{"compound": "Hg3STe2", "space_group": "Imm2", "method": "optPBE-vdW", "mean atomic volume [Å3/atom]": 33.8}